| Compound | Space group | Theory | m_L(Mn) with spins along the c direction [μB] | m_L(Fe) with spins along the c direction [μB] | Ta orbital moment for magnetization along the a axis [μB] | Mn orbital moment for magnetization along the a axis [μB] |
|---|---|---|---|---|---|---|
| Ta₂MnFeIr₂Zn₂ | P4̄m2, tetragonal | r2SCAN + SOC | 0.015 | 0.086 | 0.016 | 0.021 |